First-principles data

## Ba₂SrSn₂Sb₄ [C2/m]
PBEsol results
cell volume per atom: 33.7 A^3/atom

## Lu₆In₂S₁₁O [P1]
MACE-MPA-0 (machine-learned potential) results
cell volume per atom: 23.2 A^3/atom

## Cs₂HgSnTe₄ [I-42m]
r2SCAN results
cell volume per atom: 40.6 A^3/atom

## NiCo3Ru [Cmcm]
PBEsol results
cell volume per atom: 10.9 A^3/atom

## YLu₃S₄Te₂ [C2]
r2SCAN results
cell volume per atom: 28.8 A^3/atom

## Cu2RuBr6 [R-3]
rev-vdW-DF2 results
cell volume per atom: 23.7 A^3/atom

## LiAlSe₂ [I-42d]
BEEF-vdW results
cell volume per atom: 23.7 A^3/atom

## Cs₂SrSn₂S₄ [C2/m]
r2SCAN results
cell volume per atom: 32.6 A^3/atom

## Rh₄Co [C2/m]
HSE06 results
remark: doubtful
cell volume per atom: 13.4 A^3/atom

## MgPt₄Ni₄ [I4/mmm]
EAM (force field) results
cell volume per atom: 13.6 A^3/atom

## Al₂GeS [I-42d]
PBEsol results
cell volume per atom: 21.9 A^3/atom

## Tl2CdSe2 [Pbam]
HSE06 results
cell volume per atom: 33.0 A^3/atom